{"formula": "amorphous InGaZnO4 cooled from the melt at 270 K/ps", "case": "O atom (bonded to 2 In, 1 Ga and 1 Zn at 1.89 to 2.24 Å), no defects, quench #8", "xc": "HSE06 on r²SCAN geometries", "remark": "such values missed their lab check; a learned potential made the glass", "nuclear quadrupole coupling constant C_Q of ¹⁷O [MHz]": -3.26}